{"compound": "orthorhombic Cd2LaPd", "space_group": "Cmcm, orthorhombic", "system": "(001) facet, terminated by Cd over LaPd", "method": "r²SCAN", "surface energy σ [J m⁻²]": 1.0}
{"compound": "orthorhombic CaGaMg2", "space_group": "Cmcm, orthorhombic", "system": "(001) facet, terminated by Mg over CaGa", "method": "r²SCAN", "surface energy σ [J m⁻²]": 0.9}